{"formula": "rhombohedral ordered In₀.₅Ga₀.₅Se", "sg": "R3m, #160", "xc": "r2SCAN", "ρ_calc [g/cm³]": 5.04, "formation energy ΔE_cp relative to the most competing phases [meV per atom]": 30, "cohesion energy [eV/atom]": 3.23}
{"formula": "α-rubidium azide", "xc": "r2SCAN+rVV10", "frequency of the lowest-lying optic mode at the zone centre [cm⁻¹]": 67, "ω_max(Γ) with LO–TO splitting [cm⁻¹]": 2158}
{"formula": "orthorhombic uranyl tellurite", "sg": "Imma, #74", "xc": "r2SCAN+rVV10", "magnetic moment [μ_B/atom]": 0.00}
{"formula": "triclinic RbW₄S₈", "sg": "P-1, #2", "case": "wavelength: 633, thickness: 10", "xc": "r2SCAN+rVV10, for the best-conducting or the mean polarisation", "energy ħω_pl of the lowest plasma resonance (highest-conductivity or mean polarisation) [eV]": 0.69, "threshold energy for interband transitions to give ε″ = 1 (most conductive or averaged polarisation) [eV]": 0.66}
{"formula": "tetragonal beryllium telluride", "sg": "P4/nmm, #129", "case": "temperature: 300, bands: hse06, carriers: holes, doping: 19", "xc": "strained cells' stresses (r2SCAN+rVV10)", "P-wave modulus M as provided to AMSET [GPa]": 46}
{"formula": "monoclinic Si₂Cl₃F", "sg": "Cm, #8", "xc": "HSE06", "computed E_gap [eV]": 2.82}
{"formula": "hexagonal LuCuSn", "sg": "P6₃mc, #186", "xc": "PBEsol", "magnetic moment [μ_B/atom]": 0.00}
{"formula": "CaZnSb2", "sg": "I4/mmm", "xc": "r2SCAN+rVV10", "magnetic moment [μ_B/atom]": 0.00}
{"formula": "Sc2Rh3In", "sg": "P4/mmm", "xc": "r2SCAN", "atomic volume [Å³ per atom]": 16.5}
{"formula": "rhombohedral Bi₄Ti₂SnO₁₂", "sg": "R3, #146", "xc": "r2SCAN", "heat of formation [eV/atom]": -1.99}
{"formula": "orthorhombic dilithium metasilicate", "sg": "Cmc2₁, #36", "xc": "HSE06", "computed min. direct gap [eV]": 7.50}
{"formula": "tetragonal Zr₃Cd", "sg": "P4/mmm, #123", "xc": "isotropic Eliashberg theory in PBEsol", "superconducting transition temperature from isotropic Eliashberg theory [K]": 1.7}
{"formula": "CsCl-type LaCd", "sg": "Pm-3m, #221", "case": "spin-unpolarized", "xc": "r2SCAN", "computed E_gap [eV]": 0.00}
{"formula": "orthorhombic Al₃PS₃", "sg": "Pmm2, #25", "xc": "a calculation of effective masses (r2SCAN on HSE06's structure, without spin-orbit coupling)", "magnitude of the exchange splitting of the valence band edge [eV]": 0.00}
{"formula": "Ca3AsN", "sg": "Pm-3m", "xc": "r2SCAN", "low-frequency dielectric constant": 31.4}
{"formula": "Cu3NbSe2S2", "sg": "Cmm2", "xc": "a calculation of effective masses (r2SCAN on HSE06's structure, without spin-orbit coupling)", "magnitude of the exchange splitting of the valence band edge [eV]": 0.00, "larger of mean m_e* and mean m_h* at the r²SCAN level [mₑ]": 1.20}